DFT results

Rb4Cu4Br8Cl3 [P4/mmm], nonmagnetic calculation by r2SCAN+rVV10 → formation energy -1.19 eV per atom
CsRb2F6 [C2/m] by PBE0 → calculated least direct gap 5.29 eV, density 3.56 g/cm³, energy above competing phases 5 meV/atom